DFT results

## Sr2TaN3 (C2/c)
DFT-r2SCAN results
r2SCAN band gap without spin-orbit coupling: 2.90 eV